Simulation summary

Task: estimate the r²SCAN on r²SCAN+rVV10 geometries result for a surface Hf atom (bonded to 6 O, and to C of the adsorbate; 0.8 Å below the adsorbate-free surface's top heavy atom) beside intact adsorbed AlEt3 on clean monoclinic HfO$_{2}$(-111) surface (at a coverage of 0.76/nm²).
Answer: ground-state QTAIM charge of Hf 2.63 e and Q$_{Bader}$ of Hf (final state, incl. core-hole charge) 2.73 e